DFT results

According to r2SCAN+rVV10, a wurtzite Al0.67Sc0.33N(0001) thin-film capacitor with its top and bottom Pt(111) electrodes shorted together (8 cation planes thick, ordered alloy with zigzag chains of the rarer cation, fcc Pt strained to fit the film, abrupt single-domain model, polarized from bottom to top, with one added N atom in the layer of cation plane 5 from the bottom, one per 55 Å², neutral cell, planes counted from the interface that the polarization points away from) (remark: not checked against measurements) has a density of states at the Fermi level in cation plane 1 of 0.022 per eV per cation, a density of states at the Fermi level in cation plane 2 of 0.0027 per eV per cation, a density of states at the Fermi level in cation plane 3 of 0.0029 per eV per cation, a density of states at the Fermi level in cation plane 4 of 0.013 per eV per cation, a density of states at the Fermi level in cation plane 5 of 0.069 per eV per cation and a density of states at the Fermi level in cation plane 6 of 0.0094 per eV per cation.
At the LAK on r2SCAN geometries level, an O atom (bonded to 2 Ga and 1 Zn; 3.46 Å from the defect) at an O vacancy (charge +2; the missing O was bonded to 2 Ga and 1 Zn; nearest metals Ga at 1.7 Å, Ga at 2.0 Å, Zn at 2.3 Å, Ga at 2.6 Å and Ga at 2.7 Å) in a-GaZnO (Ga:Zn = 1:1) (remark: such values missed their lab check; a learned potential made the glass) shows a quadrupole coupling C_Q of ¹⁷O of -3.40 MHz.
At the HISS level, B on Ga's site next to Li on Ga's site in wurtzite GaN (P63mc) (net spin 0 μB at charge 0 and 1 μB at charge -1) (remark: the same atoms are lower as another defect; this method missed its lab check) shows a transition level above valence band (0/-1) of 1.02 eV and a transition level below conduction band (0/-1) of 3.03 eV.
According to r2SCAN, an O atom (bonded to 1 In and 2 Ga; 2.59 Å from the defect) at interstitial H (charge -1; as H on metal; nearest metals In at 1.8 Å, In at 2.3 Å, Ga at 2.5 Å, In at 3.2 Å and Ga at 3.5 Å) in a-InGaO (In:Ga = 2:1) (remark: such values missed their lab check; a learned potential made the glass; usually not the lowest form at this charge) has a quadrupole coupling C_Q of ¹⁷O of 5.41 MHz and a field-gradient asymmetry η of 0.47.